{"compound": "cubic CaAuBi", "system": "(110) slab, 14.5 Å thin film", "method": "r2SCAN", "remark": "doubtful", "E_vac − E_F [eV]": 3.40}
{"compound": "ScBiO₃", "space_group": "P2₁/c", "method": "HSEsol+SOC", "calculated minimum vertical band gap [eV]": 3.767}
{"compound": "Hf₄S₇Se", "space_group": "Cm", "system": "freestanding sheet, 2-layer stack", "method": "rev-vdW-DF2", "remark": "doubtful", "ionization potential (IP) [eV]": 6.41}
{"compound": "MgCdSSe", "space_group": "Pmc2₁", "system": "(010) slab, 7.2 Å thin film", "method": "HSE06", "calculated band gap E_g [eV]": 2.94}
{"compound": "Ti₂HgCl₄", "space_group": "P-1", "system": "substitutional Se impurity at the Cl site (site 2 of 2), 1-in-16 replacement", "method": "PBEsol+DMFT", "highest long-lived on-site d-electron moment in the paramagnetic (PM) phase [μ_B]": 0.415, "maximum equal-time d-shell moment [μ_B]": 1.618}
{"compound": "ZrInSb₂", "space_group": "Amm2", "system": "substitutional Y impurity at the Zr site, 1-in-6 replacement", "method": "r2SCAN", "lattice parameter a [angstrom]": 4.355, "b-axis lattice constant [angstrom]": 4.040, "unit cell dimension c [angstrom]": 11.61, "avg. dopant–NN distance (9 neighbors) [angstrom]": 3.210, "volumetric strain based on volume per atom [%]": 1.702}
{"compound": "BaPbHf₂O₆", "space_group": "Pmm2", "system": "substitutional N impurity at the O site (site 4 of 4), 16.7% N doping", "method": "LDA", "remark": "doubtful: the moment doesn't fit the electron count, so bands are partly filled on this k-mesh", "total magnetization of the cell [μ_B]": 0.665, "largest single-site spin moment (m_max) [μ_B]": 0.180}
{"compound": "ZrCu₂In", "system": "(110) slab, thickness ~9 Å, Co replacing the outermost Cu atoms", "method": "HISS", "calculated band gap E_g [eV]": 0.00}